Calculated properties

compound  symmetry  case  theory  substitution energy [eV]
Rb2MgZn2Se4  C2/m  Cu at the Mg position, substituted fraction x = 1/4  r²SCAN  2.97